Simulation summary

Within RPBE//rev-vdW-DF2, the reaction SiClI2* → SiClI* + I* on Si-terminated hexagonal MoSi2(10-11) (remark: not checked against measurements; the surface itself rearranges) is found to have a surface reaction energy ΔE, each adsorbate in its own cell of -0.79 eV. the surface step CH2CCHCH* + O* → CHCHCCH* + OH* on the (10-15) face of ruthenium was studied in r²SCAN+rVV10//rev-vdW-DF2 (remark: not checked against measurements), where its surface reaction energy ΔE, each adsorbate in its own cell equals 0.08 eV. Within RPBE//rev-vdW-DF2, CHOH* → HCO* + H* on W(110) (remark: not checked against measurements) is found to have a surface reaction energy ΔE, each adsorbate in its own cell of -1.45 eV. the fragmentation of surface-bound Ni(PF3)4 into surface-bound Ni(PF3)3 and PF3 on NiSi(111) with Ni/Si termination and a pre-existing Si adlayer of 13.0 atoms nm⁻² (supercell area of 1.54 nm²) was studied in rev-vdW-DF2 (remark: this method puts whole depositions too far uphill; the search may have missed a lower arrangement of the layer), where its surface reaction energy ΔE, each adsorbate in its own cell equals -0.46 eV. Within ωB97M-V//r²SCAN+rVV10, the reaction Hhfac → hfac* + H* (by O-H scission, opening one of the surface's Si-N bonds; Hhfac = hexafluoroacetylacetone (enol)) on amorphous Si3N4 with 4.3 NH2 and 4.3 NH per nm² (1.16 nm² cell) (remark: not checked against measurements; its edge-sharing tetrahedra may be unusually reactive; one patch of a glass that a learned potential made; the slab has a lower form) is found to have a ΔE_rxn (separated reactants → adsorbed products) of -0.90 eV. Within RPBE//rev-vdW-DF2, dissociation of adsorbed CH3CHCH2 into adsorbed CH3CHCH and an adsorbed H atom on Al-terminated γ-TiAl(110) (remark: not checked against measurements) is found to have a surface reaction energy ΔE, each adsorbate in its own cell of -0.07 eV. the surface step CCHCHCHCCC* + O* → CCCHCHCCC* + OH* on the (110) face of molybdenum was studied in optB88-vdW//rev-vdW-DF2 (remark: not checked against measurements), where its surface reaction energy ΔE, each adsorbate in its own cell equals 0.63 eV. *AlFI → *AlI + *F on the Al/Co-terminated CoAl(110) facet was studied in r²SCAN+rVV10//rev-vdW-DF2 (remark: this method puts whole depositions too far uphill; a bond is so stretched that an adsorbate may be little more than its pieces; the slab's lower magnetic state isn't used), where its surface reaction energy ΔE, each adsorbate in its own cell equals 1.40 eV.